Computed values

| formula | case | theory | remark | result |
|---|---|---|---|---|
| amorphous In-Ga-Zn oxide (In:Ga:Zn = 2:1:2) | O atom (bonded to 2 In and 2 Zn; 3.67 Å from the defect) (the higher in coupling of 2 such) at interstitial H (charge -1; as H on metal; nearest metals Zn at 1.6 Å, In at 2.0 Å, Zn at 2.8 Å, Zn at 3.5 Å and Zn at 3.6 Å) | HSE06 on r2SCAN geometries | such values missed their lab check; a learned potential made the glass; usually not the lowest form at this charge | quadrupole coupling C_Q of ¹⁷O 3.67 MHz |
| non-crystalline In–Ga–Zn oxide with [In]:[Ga]:[Zn] = 2:1:1 | O atom (bonded to 2 In and 1 Zn; to 3 In and 1 Zn without the defect; 3.81 Å from the defect) at an O vacancy holding one H (charge -1; as H on metal; the missing O was bonded to 4 In; nearest metals In at 1.9 Å, In at 2.4 Å, In at 2.7 Å, In at 2.9 Å and In at 3.5 Å) | HSE06 on r2SCAN geometries | such values missed their lab check; a learned potential made the glass; it may ionize in a larger cell; metals trap two of the electrons, and in HSE06 such forms are almost never as stable as charge +1; the sign means little, as η is near 1 | quadrupole coupling C_Q of ¹⁷O 3.76 MHz |
| amorphous InGaZnO4 (cooled at 3 K/ps) | O atom (bonded to 1 In, 1 Ga and 1 Zn; 3.97 Å from the defect) at interstitial H (charge +1; as a hydroxyl; nearest metals Zn at 2.3 Å, Ga at 2.4 Å, Zn at 2.4 Å, In at 2.6 Å and Zn at 2.7 Å) | LAK on r2SCAN geometries | such values missed their lab check; a learned potential made the glass | quadrupole coupling C_Q of ¹⁷O 3.16 MHz |
| amorphous InGaO_x (In/Ga = 3/1) | O atom (bonded to 3 In at 2.04 to 2.08 Å), no defects, quench #2 | r2SCAN | such values missed their lab check; a learned potential made the glass | quadrupole coupling C_Q of ¹⁷O 5.00 MHz; field-gradient asymmetry η 0.36 |